Computed values

| compound | symmetry | theory | remark | result |
|---|---|---|---|---|
| C1 Ge4 Sn1 | I-4m2 | PET-OMAD-S (machine-learned potential) | doubtful: the cell is unstable against strain in DFT | elastic stiffness constant C44 35.33 GPa; ν_VRH 0.323; theoretical Vickers hardness (Hv, empirical model) 4.763 GPa; aggregate compressional wave velocity VP 4.586 km/s; polycrystalline transverse sound velocity 2.344 km/s; Debye temperature (elastic) 286.6 K |
| Ir1 Pt1 Sn4 | P4/mmm | PET-OMat-S (machine-learned potential) | - | elastic stiffness constant C44 21.24 GPa; ν_VRH 0.379; aggregate compressional wave velocity VP 3.499 km/s; polycrystalline transverse sound velocity 1.545 km/s; Debye temperature (elastic) 183.4 K |
| Hf2 Pt1 Ti3 | R-3m | PET-OMAD-S (machine-learned potential) | - | elastic stiffness constant C44 56.33 GPa; ν_VRH 0.359; aggregate compressional wave velocity VP 3.885 km/s; polycrystalline transverse sound velocity 1.824 km/s; Debye temperature (elastic) 234.7 K |
| Au1 Ca2 N1 | R3m | PET-MAD-S 1.6 (machine-learned potential) | - | elastic stiffness constant C44 30.10 GPa; ν_VRH 0.281; aggregate compressional wave velocity VP 4.157 km/s; polycrystalline transverse sound velocity 2.294 km/s; Debye temperature (elastic) 279.9 K |
| Al1 As2 In3 Sb2 | P3m1 | PBEsol | - | elastic stiffness constant C44 18.91 GPa; ν_VRH 0.305; theoretical Vickers hardness (Hv, empirical model) 3.394 GPa; aggregate compressional wave velocity VP 3.884 km/s; polycrystalline transverse sound velocity 2.057 km/s; Debye temperature (elastic) 220.6 K |
| Ba5 Mg1 | P4/mmm | PET-OMat-S (machine-learned potential) | - | elastic stiffness constant C44 8.81 GPa; ν_VRH 0.239; aggregate compressional wave velocity VP 2.249 km/s; polycrystalline transverse sound velocity 1.317 km/s; Debye temperature (elastic) 112.7 K |
| Mo1 Pd1 Ti1 Zr1 | F-43m | PBEsol | - | elastic stiffness constant C44 65.06 GPa; free-carrier plasma energy averaged over all directions 3.615 eV; orientationally averaged ρλ figure of merit 16.41 10⁻¹⁶ Ω m²; ν_VRH 0.323; aggregate compressional wave velocity VP 5.581 km/s; polycrystalline transverse sound velocity 2.856 km/s |
| 1T-platinum ditelluride | - | PET-OMAD-S (machine-learned potential) | - | elastic stiffness constant C44 20.71 GPa; maximum phonon frequency at Γ (simulation cell) 171.4 cm⁻¹; ν_VRH 0.333; aggregate compressional wave velocity VP 3.041 km/s; polycrystalline transverse sound velocity 1.524 km/s; Debye temperature (elastic) 175.3 K |
| Al1 Mg6 Pd2 | P-3m1 | PET-MAD-S 1.6 (machine-learned potential) | - | elastic stiffness constant C44 20.05 GPa; ν_VRH 0.332; aggregate compressional wave velocity VP 4.878 km/s; polycrystalline transverse sound velocity 2.448 km/s; Debye temperature (elastic) 312.2 K |
| Mg2 Se3 Te3 Zn4 | P3m1 | PET-OMAD-S (machine-learned potential) | - | elastic stiffness constant C44 14.41 GPa; ν_VRH 0.333; aggregate compressional wave velocity VP 3.885 km/s; polycrystalline transverse sound velocity 1.946 km/s; Debye temperature (elastic) 217.8 K |
| Na1 Rh1 Se2 | R-3m | PET-MAD-S 1.6 (machine-learned potential) | - | elastic stiffness constant C44 27.27 GPa; ν_VRH 0.267; aggregate compressional wave velocity VP 4.142 km/s; polycrystalline transverse sound velocity 2.337 km/s; Debye temperature (elastic) 283.8 K |
| Hf2Pd3Ag | P4mm | MACE-MPA-0 (machine-learned potential) | - | elastic stiffness constant C44 61.66 GPa; ν_VRH 0.335 |
| Al2 C4 Ta3 Ti3 | P3m1 | PET-MAD-S 1.6 (machine-learned potential) | - | elastic stiffness constant C44 137.2 GPa; ν_VRH 0.189; aggregate compressional wave velocity VP 6.007 km/s; polycrystalline transverse sound velocity 3.721 km/s; Debye temperature (elastic) 520.9 K |
| ZrAlC2 | P4/mmm | PET-OMat-S (machine-learned potential) | - | elastic stiffness constant C44 94.49 GPa; ν_VRH 0.251; aggregate compressional wave velocity VP 8.050 km/s; polycrystalline transverse sound velocity 4.639 km/s; Debye temperature (elastic) 674.8 K |
| InSnTe | R-3m | rVV10 | - | elastic stiffness constant C44 8.93 GPa; ν_VRH 0.298 |
| Ru3 Sn1 Zr2 | P-3m1 | PBEsol | - | elastic stiffness constant C44 104.8 GPa; ν_VRH 0.290; aggregate compressional wave velocity VP 5.824 km/s; polycrystalline transverse sound velocity 3.167 km/s; Debye temperature (elastic) 412.8 K |
| In1 Lu1 N2 | I4_1/amd | PET-OMAD-S (machine-learned potential) | - | elastic stiffness constant C44 153.4 GPa; ν_VRH 0.197; aggregate compressional wave velocity VP 5.367 km/s; polycrystalline transverse sound velocity 3.296 km/s; Debye temperature (elastic) 463.8 K |
| LiAgTaNbO6 | R3 | MACE-MPA-0+D3(BJ) (machine-learned potential) | - | elastic stiffness constant C44 53.44 GPa; maximum phonon frequency at Γ (simulation cell) 879.4 cm⁻¹; E_mix (ref. LiAgTa2O6 and LiAgNb2O6, both R3) -0.089 meV/atom; ν_VRH 0.300; aggregate compressional wave velocity VP 5.529 km/s; polycrystalline transverse sound velocity 2.953 km/s |
| CaLiAl | P-62m | PET-OMat-S (machine-learned potential) | doubtful: it relaxed to a cell whose proportions differ from the given one's by over 8% | elastic stiffness constant C44 19.48 GPa; ν_VRH 0.354; aggregate compressional wave velocity VP 4.941 km/s; polycrystalline transverse sound velocity 2.347 km/s; Debye temperature (elastic) 268.6 K |
| MgCu2HfTe4 | I-42m | PET-OMat-S (machine-learned potential) | - | elastic stiffness constant C44 14.59 GPa; ν_VRH 0.375; aggregate compressional wave velocity VP 3.271 km/s; polycrystalline transverse sound velocity 1.463 km/s; Debye temperature (elastic) 157.4 K |
| Mo4 Nb3 Ta2 | P-3m1 | MACE-MPA-0 (machine-learned potential) | - | elastic stiffness constant C44 112.2 GPa; ν_VRH 0.368; aggregate compressional wave velocity VP 5.587 km/s; polycrystalline transverse sound velocity 2.550 km/s; Debye temperature (elastic) 332.8 K |
| Cd1 F6 In1 Mo1 | P312 | PET-OMat-S (machine-learned potential) | - | elastic stiffness constant C44 10.43 GPa; ν_VRH 0.334; aggregate compressional wave velocity VP 3.173 km/s; polycrystalline transverse sound velocity 1.583 km/s; Debye temperature (elastic) 197.3 K |
| Cd1 Hg1 S1 Te1 | P3m1 | PBEsol | - | elastic stiffness constant C44 11.29 GPa; ν_VRH 0.369; aggregate compressional wave velocity VP 3.161 km/s; polycrystalline transverse sound velocity 1.441 km/s; Debye temperature (elastic) 156.5 K |
| Bi2 Ga7 P3 Sb2 | R3m | PET-OMat-S (machine-learned potential) | - | elastic stiffness constant C44 24.61 GPa; ν_VRH 0.270; aggregate compressional wave velocity VP 3.932 km/s; polycrystalline transverse sound velocity 2.209 km/s; Debye temperature (elastic) 244.2 K |